Formula & Symmetry & Case & Functional & Workfunction [eV] \\
\hline
NiCoMg & Imma, no. 74 & (101) facet & r²SCAN & 3.38 \\
Co$_{4}$Fe$_{3}$Lu$_{2}$B$_{3}$ & P6/mmm, no. 191 & (10$\bar{1}$2) facet & r²SCAN & 4.07 \\
NiPrGe$_{3}$ & Cmmm, no. 65 & (111) facet, ISPIN = 1 & r²SCAN & 3.72 \\
GeTeSe & P21/m & (10-1) surface & r²SCAN+rVV10 & 4.65 \\